rutile cell of 8 TiO2 formula units with 2 Ti replaced with In and 2 H inserted interstitially, stress-free Pm cell, most stable ordering found, in the frame of the ideal rutile cell with a ≤ b | PBEsol on r²SCAN+rVV10 geometries (remark: not checked against measurements) | average Born effective charge of Ti along the a axis 5.74 e | average Z*bb(Ti) 6.07 e | mean cc component of the Born effective charge tensor of Ti 6.51 e | average Born effective charge of In along the a axis 3.62 e | average Z*bb(In) 3.87 e | mean cc component of the Born effective charge tensor of In 3.85 e
perovskite-type BaTiO3 with 2 Nd and 1 vacancy, both on the Ba sublattice, per 8 formula units, stress-free P4mm structure, most stable ordering found, pseudocubic frame with a ≤ b ≤ c | PBEsol on r²SCAN+rVV10 geometries (remark: not checked against measurements) | average Born effective charge of Ti along the a axis 7.02 e | average Z*bb(Ti) 7.02 e | mean cc component of the Born effective charge tensor of Ti 5.91 e | average Born effective charge of O along the a axis -3.26 e | average Z*bb(O) -3.26 e | mean cc component of the Born effective charge tensor of O -2.91 e